First-principles data

In6TeS3Se2 [Cm], nanosheet, 1 ML | PBE0@PBE | calculated band-gap energy 2.85 eV